Calculations on the (111) face of cubic As1 Fe3 (Pm$\bar{3}$m) (6.2 Å thin film) with PBEsol yield a WF of 4.6 eV.

Calculations on the (110) surface of TiVRhGa (F-43m) (4.3 Å film) with r2SCAN yield a WF of 4.3 eV.

With HSE06, we obtain for the (110) surface of MgNbZn2 (P4/mmm) (6.2 Å film) (remark: doubtful) a WF of 3.9 eV.

With SCAN+rVV10, we obtain for the (100) face of tetragonal La1 N1 Ru2 Si2 (I4/mmm) (10.2 Å thin film) a WF of 4.3 eV.

With HSEsol, we obtain for the (010) face of monoclinic Hf2 Ni1 Si2 (C2/m) (7.7 Å thin film) a WF of 4.3 eV.

Calculations on the (11$\bar{2}$0) face of rhombohedral Cs1 F6 Pt1 (R$\bar{3}$m) (4.0 Å thin film) with HSEsol+SOC yield a WF of 8.3 eV.

Calculations on the (100) face of tetragonal Ag4 Lu1 (I4/m) (9.9 Å thin film) with r2SCAN yield a WF of 4.1 eV.

Calculations on the (100) face of tetragonal Ru1 Si1 Y1 (P4/nmm) (14.6 Å thin film) with HISS yield a WF of 3.7 eV.